Computed values

γ-manganese tetraphosphide | HSE06 hybrid DFT | calculated widest gap in the density of states around EF 1.730 eV | calculated gap between the highest occupied and lowest unoccupied levels 1.730 eV [observed: MnP4 (monoclinic 8-layer (8L), C2/c): band gap 0.28 eV (single crystal, thermal gap, twice the resistivity activation energy, resistivity vs temperature)]
Au2 Sn1 U1 (R-3m, no. 166) | DFT-LDA | density of states within about 0.4 eV of the Fermi energy 1.884 states/eV per atom | highest spin moment of any atom 1.927 Bohr magnetons
B1 scandium monophosphide, neutral V(Sc) defect, 32-site supercell | optB88-vdW | density of states within about 0.4 eV of the Fermi energy 0.246 states/eV per atom
NbWMo2 (Immm), (100) surface, 7.9 Å film | r2SCAN meta-GGA | density of states within about 0.2 eV of the Fermi energy 0.877 states/eV per atom
dithallium oxide (R-3m, no. 166), neutral V(Tl) defect (site 2 of 2), 24-atom cell, O-rich growth conditions | r²SCAN+rVV10 | formation energy E_f 0.7 eV
C1 Si5 Sn2 (Cm, no. 8), (010)-oriented surface, 7.7 Å thin film | GGA-PBEsol | E_surf 1.2 J/m2
Ag1 V2 Zr3 (P4/mmm, no. 123) | GGA-PBEsol | incompressibility 122 GPa
La1 Mn1 N1 P1 (P4/nmm, no. 129), neutral V(P) defect, 32 atoms per supercell, pure elements as reference | r2SCAN meta-GGA (remark: doubtful) | formation energy E_f 4.7 eV
α-PbO2-type tin(IV) oxide, Ag(Sn) defect, site fraction 1/8 | HSE06 hybrid DFT | lattice constant a 4.701 angstrom | b-axis lattice constant 5.699 angstrom | lattice constant c 5.271 angstrom | mean distance between the dopant and its 6 nearest neighbours 2.068 angstrom | change in cell volume per atom -0.267 %
PdAu2Sn3 (R-3c) | r²SCAN+SOC | density of states within about 0.4 eV of the Fermi energy 0.353 states/eV per atom
Mg1 O1 Y3 (C2/m, no. 12), C(O) defect, site fraction 1/7 | r²SCAN-L | density of states within about 0.4 eV of the Fermi energy 0.712 states/eV per atom
CoPdNi3 (R3m) | DFT-LDA | density of states within about 0.2 eV of the Fermi energy 1.386 states/eV per atom | spin polarization near the Fermi level -72.50 % | highest spin moment of any atom 1.669 Bohr magnetons
La1 O6 Sb1 Zr1 (P312, no. 149), (11-20)-oriented surface, 8.1 Å thin film | r²SCAN+D3(BJ)-ATM | VBM depth below vacuum 6.9 eV
Cs1 Hg1 Na1 Te2 (I-4m2, no. 119), (100)-oriented surface, 4.8 Å thin film | GGA-PBEsol | VBM depth below vacuum 4.1 eV
Zr4NiBi2 (I4/mcm), (101) surface, 11.5 Å film | vdW-DF3-opt2 | density of states within about 0.2 eV of the Fermi energy 1.040 states/eV per atom
NiFe2Se4 (C2/m) | r2SCAN meta-GGA (remark: doubtful) | formation energy -0.3 eV per atom